ordered Cd0.5Zn0.5SiAs2 (I-4) was studied in r2SCAN, where its enthalpy of formation equals -0.23 eV/atom.

SnSi5 (C2/m) was studied in r2SCAN+rVV10, where its enthalpy of formation equals 0.06 eV/atom.